First-principles data

monoclinic HfO2 (P21/c), complex of magnesium at the hafnium position and niobium at the hafnium position, charge -2, spin 1/2, about C1 symmetry, nucleus: Nb with 7 O at 1.92 to 2.31 Å, part of the defect and with the most spin / HSE06 (remark: transition-metal guests' couplings missed their lab check; much of the isotropic part may be the PAW potential's error; the PAW potential put a test molecule's isotropic part far off; the orbital term is left out, and may be large) / ⁹³Nb principal hyperfine coupling constant of smallest magnitude -28.4 MHz / intermediate-magnitude principal value of the ⁹³Nb hyperfine tensor -347 MHz / largest-magnitude principal value of the ⁹³Nb hyperfine tensor -378 MHz / core contribution to the ⁹³Nb Fermi contact term -49.3 MHz